crystal & space group & system & functional & remark & result \\
\hline
MgLa2Zn & Fm-3m & neutral Mg-on-La antisite, 32-atom cell & MS-B86bl & - & near-Fermi-level density of states (DOS, window half-width ≈ 0.4 eV) 0.938 states/eV per atom \\
rhombohedral lanthanum copper oxide LaCuO3 & R-3c, #167 & Na_La defect, 1-in-8 replacement & PBEsol & - & near-Fermi-level density of states (DOS, window half-width ≈ 0.4 eV) 0.283 states/eV per atom \\
orthorhombic titanium silicide Ti13Si3 & Pmm2, #25 & Ge_Si defect (site 3 of 3), 1-in-6 replacement & r2SCAN & - & near-Fermi-level density of states (DOS, window half-width ≈ 0.4 eV) 0.973 states/eV per atom \\
monoclinic molybdenum vanadium selenide Mo2VSe6 & Cm, #8 & neutral Va_Mo defect (site 2 of 2), supercell size: 27 atoms & rVV10 & - & near-Fermi-level density of states (DOS, window half-width ≈ 0.4 eV) 0.476 states/eV per atom; total spin magnetic moment of the cell 0.000 μB; maximum local spin moment 0.000 μB \\
1T-SiTe2 & P-3m1, #164 & - & TASK & doubtful & near-Fermi-level density of states (DOS, window half-width ≈ 0.4 eV) 0.247 states/eV per atom \\
SrRh6Sb3As & P-6m2 & Ni substituting for Rh (11-fold site), 1 in 18 & r2SCAN & - & near-Fermi-level density of states (DOS, window half-width ≈ 0.4 eV) 0.453 states/eV per atom \\
rhombohedral intermetallic Y2Hf3Zn2 & R3m, #160 & Ga_Zn defect (next to 4 Hf, 4 Y and 3 Zn), 1-in-8 replacement & r2SCAN+SOC & - & near-Fermi-level density of states (DOS, window half-width ≈ 0.4 eV) 0.662 states/eV per atom \\
orthorhombic SnSi7C2Ge6 & Imm2, #44 & neutral Vac_Si defect (next to 2 C and 2 Ge), supercell size: 32 atoms & r2SCAN & - & near-Fermi-level density of states (DOS, window half-width ≈ 0.4 eV) 0.228 states/eV per atom \\
Cu2Al3 & P-3m1 & Hf substituting for Al (11-fold site), 1 in 27 & r2SCAN & - & near-Fermi-level density of states (DOS, window half-width ≈ 0.4 eV) 0.267 states/eV per atom \\
cubic intermetallic MnCo2 & Fd-3m, #227 & - & LDA & - & near-Fermi-level density of states (DOS, window half-width ≈ 0.4 eV) 1.498 states/eV per atom; spin polarization ratio near the Fermi energy -11.12 %; maximum local spin moment 3.243 μB \\
trigonal iridium mercury oxide Ir2HgO6 & P-31m, #162 & - & v2-sregTM & - & near-Fermi-level density of states (DOS, window half-width ≈ 0.4 eV) 0.669 states/eV per atom; spin polarization ratio near the Fermi energy -0.81 %; maximum local spin moment 0.440 μB \\
tetragonal intermetallic TiRuAgAl & I-4m2, #119 & neutral Ru_Ag defect, supercell size: 36 atoms & HSE06 & - & near-Fermi-level density of states (DOS, window half-width ≈ 0.4 eV) 0.347 states/eV per atom \\
orthorhombic intermetallic SrInSn4 & Immm, #71 & - & r2SCAN & - & near-Fermi-level density of states (DOS, window half-width ≈ 0.4 eV) 0.405 states/eV per atom \\
Pd3Pt2NiGe3 & Pm & Zn substituting for Pt (4-fold site), 1 in 8 & r2SCAN+SOC & - & near-Fermi-level density of states (DOS, window half-width ≈ 0.4 eV) 0.207 states/eV per atom \\
orthorhombic Si5C & Cmc21, #36 & - & HSE06 & doubtful: the average over energy may be far from the value at the Fermi level itself, and can even change the other way & near-Fermi-level density of states (DOS, window half-width ≈ 0.4 eV) 0.035 states/eV per atom \\
tetragonal tantalum niobium nitride Ta3Nb4N7 & I4/mmm, #139 & Bi_Nb defect (site 1 of 2), 12.5% Bi doping & HSE06 & - & near-Fermi-level density of states (DOS, window half-width ≈ 0.4 eV) 0.295 states/eV per atom \\
tetragonal intermetallic Mg14GaSn & P4/mmm, #123 & - & HSE06 & - & near-Fermi-level density of states (DOS, window half-width ≈ 0.4 eV) 0.352 states/eV per atom \\
Ta5Mo3 & P4/mmm & neutral Mo-on-Ta antisite (site 3 of 3), 32-atom cell & r2SCAN+SOC & - & near-Fermi-level density of states (DOS, window half-width ≈ 0.4 eV) 0.850 states/eV per atom \\
Zr3Pd4Sb4 & P1 & neutral Sb vacancy (site 3 of 4), 33-atom cell & LDA & - & near-Fermi-level density of states (DOS, window half-width ≈ 0.4 eV) 0.445 states/eV per atom \\
WTiSiGe3 & C2 & neutral W vacancy, 36-atom cell & r2SCAN & - & near-Fermi-level density of states (DOS, window half-width ≈ 0.4 eV) 0.367 states/eV per atom \\
orthorhombic TaW3S4Se4 & Pmm2, #25 & As_Se defect (next to 3 W), 1-in-8 replacement & GFN1-xTB (tight binding) & - & near-Fermi-level density of states (DOS, window half-width ≈ 0.4 eV) 0.498 states/eV per atom \\
monoclinic tantalum tin sulfide TaSnS4 & P21/m, #11 & - & rVV10 & - & near-Fermi-level density of states (DOS, window half-width ≈ 0.4 eV) 0.281 states/eV per atom; G_VRH 24.66 GPa; Young's modulus E in the Hill approximation 61.37 GPa; Poisson's ratio (Voigt–Reuss–Hill average) 0.244 \\
rutile WO2 & - & S_O defect, 6.25% S doping & r2SCAN+SOC & doubtful: the cells may differ in a second way, such as a distortion that only some of them made, so their differences needn't come from the stated change & near-Fermi-level density of states (DOS, window half-width ≈ 0.4 eV) 0.284 states/eV per atom \\
Be17Zr2 & R-3m & Ti substituting for Zr, 1 in 4 & r2SCAN & - & near-Fermi-level density of states (DOS, window half-width ≈ 0.4 eV) 0.162 states/eV per atom \\
Nb2Cr3Al & R-3m & neutral Nb-on-Cr antisite, 24-atom cell & PBEsol & - & near-Fermi-level density of states (DOS, window half-width ≈ 0.4 eV) 0.643 states/eV per atom \\
tetragonal intermetallic YPd2Zn4 & P42/mnm, #136 & neutral Vac_Zn defect, supercell size: 28 atoms & PBEsol & - & near-Fermi-level density of states (DOS, window half-width ≈ 0.4 eV) 0.405 states/eV per atom \\
AuSb2F12 & P-1 & neutral F vacancy (site 2 of 6), 30-atom cell & LDA & doubtful: a label or description may not fit the structure that was computed & near-Fermi-level density of states (DOS, window half-width ≈ 0.4 eV) 0.216 states/eV per atom \\
Hf4SSe4Te3 & P1 & neutral Se vacancy (site 2 of 4), 24-atom cell & optB88-vdW & - & near-Fermi-level density of states (DOS, window half-width ≈ 0.4 eV) 0.342 states/eV per atom \\
trigonal titanium tantalum tungsten nitride Ti2TaW2N5 & P3m1, #156 & neutral Vac_W defect (site 2 of 2), supercell size: 40 atoms & PBEsol & - & near-Fermi-level density of states (DOS, window half-width ≈ 0.4 eV) 0.430 states/eV per atom \\
trigonal BaMoSbO6 & P312, #149 & neutral O_i defect, supercell size: 27 atoms & HSE12 & - & near-Fermi-level density of states (DOS, window half-width ≈ 0.4 eV) 0.090 states/eV per atom \\
Sn6Te3Se2 & C2/m & - & HSE06 & - & near-Fermi-level density of states (DOS, window half-width ≈ 0.4 eV) 0.312 states/eV per atom \\
cubic intermetallic Ti5Cu3 & Im-3m, #229 & - & HSE06 & doubtful: the average over energy may be far from the value at the Fermi level itself, and can even change the other way & near-Fermi-level density of states (DOS, window half-width ≈ 0.4 eV) 1.244 states/eV per atom \\